First-principles data

V2N [P-31m, trigonal], Bi impurity, chemical potentials bounded by the elemental phases or spontaneous vacancy formation, competing compounds not considered
functional: RPBE on r²SCAN geometries
remark: the same calculation in r2SCAN missed its lab check; this route is in doubt
equilibrium activation energy of diffusion by V vacancies, from its most stable site (V-rich): 3.20 eV
equilibrium activation energy of diffusion by V vacancies, from its most stable site (N-rich): 1.93 eV